Computed values

HfSiO4 (space group I41/amd), Ti on Hf's site next to interstitial H, charge 0, C1 symmetry, local vibrational mode: the 3rd highest of 3, a bend or wag of H across its bond to O, in a phonon gap by r2SCAN meta-GGA (remark: its lab check passed, but had no case like this) → ν_harm 741 cm^-1
hydroxylated m-HfO2(-111) (2.3 terminal OH and 2.3 μ-OH per nm²), band of the bend of OH bonded to two Hf (the lower in wavenumber of 2 such; one mode per cell) at the reacting site before the step OH* + MeSO3H → O3SMe* + H2O, cell area 1.3 nm² by r2SCAN+rVV10 (remark: such values missed their lab check in r2SCAN+rVV10) → ν̃_harm 943 cm^-1, harmonic wavenumber after deuteration (H → D) 686 cm^-1